Crystal & Space group & Case & Theory & Remark & Rigid ΔW_sep per Pd atom (doped minus pure crystal) [eV] & Ideal cleavage strength (rigid separation, estimated at the opening where the r2SCAN stress peaks) [GPa] & Peak traction change Δσ_max/σ_max,0 relative to the pure crystal (estimated at the r²SCAN peak opening) [%] \\
\hline
cobalt disilicide (CoSi2) & Fm-3m & (111) cleavage through a layer of substitutional Pd on Co sites, fluorite prototype, 2.05 Pd/nm² or 1 per 4 primitive cells in the plane, uncharged cell, cleavage between planes with d = 1.53 Å, Si outermost on both fracture surfaces & RPBE on rescaled r²SCAN geometries & not checked against measurements & -0.57 & 23.7 & -5.7 \\